Simulation summary

## perovskite manganese titanate
r2SCAN+U with independent particles and r2SCAN+U's gap results
polarization anisotropy of the absorption onset: 0.04 eV
ion-clamped dielectric constant within the independent-particle approximation (IPA): 6.29
α(589 nm): 0.33 per μm
theoretical maximum solar cell efficiency for a film 50 nm thick: 10.8 %

## hafnium oxide (Pnma, no. 62), gap: HSE06, wavelength: 589, thickness: 500
r2SCAN with independent particles and HSE06's gap results
polarization anisotropy of the absorption onset: 0.12 eV
α(589 nm): 0.00 per μm
theoretical maximum solar cell efficiency for a film 500 nm thick: 0.0 %
ion-clamped dielectric constant within the independent-particle approximation (IPA): 3.68
Abbe number V_d: 46.3
experiment: HfO2 (phase not stated): electronic permittivity 4 (refractive index squared)